Task: estimate the r2SCAN+rVV10 result for orthorhombic thallium mercury sulfide Tl2Hg3S4 (space group Ibam).
Answer: ρ_calc 8.16 g/cm^3, E_hull (compound itself excluded from the hull) 30 meV atom⁻¹ and atomization energy per atom 2.42 eV per atom

Task: estimate the GW (G0W0@r2SCAN) result for rhombohedral yttrium silver oxide YAgO2 (space group R-3m).
Answer: calculated band gap 4.29 eV

Task: estimate the diffusion Monte Carlo on cohesion (with LDA's fixed nodes) result for trigonal AsSeI (space group P3m1).
Answer: E_coh (DMC) 2.20 eV per atom

Q: What does r2SCAN+rVV10 give for tetragonal Gd-Mg-Au compound GdMgAu2 (space group I4/mmm)?
A: The net spin moment is 1.87 Bohr magnetons per atom.